DFT results

compound  symmetry  system  method  remark  result
Ba<sub>2</sub>CO<sub>4</sub>  Pnma, #62  -  DFT (r2SCAN)  -  E<sub>f</sub> -2.50 eV atom⁻¹
AuMg<sub>2</sub>O<sub>2</sub>Cl  R-3m, #166  (0001)-oriented surface, alternative slab cut  DFT (r2SCAN)  may be polar  specific surface energy 1.76 J/m^2